Relaxed structures from a DFT study of perovskite BaTiO3; (001) film clamped to the lattice of LaNiO3

They can include metastable forms, forms that only their symmetry keeps from distorting, and reference structures, such as a clean host or a free molecule. Many lattices were held, and may come from another functional. Learned potentials proposed many of the starting structures, and made any amorphous part.

A crystal, started in the perovskite structure (BaTiO3), relaxed in PBEsol while clamped as a (001) film:
{"group": "P4mm", "cell": {"a": 3.796, "c": 4.432}, "sites": [["Ba", "1b", 0.5, 0.5, 0.9645], ["O", "1a", 0, 0, 0.0481], ["O", "2c", 0, 0.5, 0.5238], ["Ti", "1a", 0, 0, 0.4525]]}

A crystal, started in the perovskite structure (BaTiO3), relaxed in r2SCAN+rVV10 while clamped as a (001) film:
{"group": "P4mm", "cell": {"a": 3.806, "c": 4.429}, "sites": [["Ba", "1b", 0.5, 0.5, 0.9693], ["O", "1a", 0, 0, 0.0479], ["O", "2c", 0, 0.5, 0.5211], ["Ti", "1a", 0, 0, 0.4533]]}

A crystal, started in the perovskite structure (BaTiO3), relaxed in LDA while clamped as a (001) film:
{"group": "P4mm", "cell": {"a": 3.759, "c": 4.332}, "sites": [["Ba", "1b", 0.5, 0.5, 0.9708], ["O", "1a", 0, 0, 0.0415], ["O", "2c", 0, 0.5, 0.5224], ["Ti", "1a", 0, 0, 0.4555]]}
